DFT (LDA) run on Ta3Ge2Si4 (C222) (remark: doubtful) finished: density of states within about 0.2 eV of the Fermi level = 0.354 states/eV per atom
LAK run on Pd4As3PBr4 (P1) (remark: doubtful: it includes the strain energy of another functional's geometry) finished: energy of mixing from PdPBr and PdAsBr in the P212121 structure = -18.81 meV/atom
DFT (LDA) run on Pb5S4Se (Immm) (remark: doubtful: the gap is so narrow that the bands may be inverted) finished: hole mass (harmonic mean over directions) = 0.094 m_e
DFT (PBE) run on (110)-oriented TiVSi4 surface (F222), 4.1 Å film finished: work function = 3.95 eV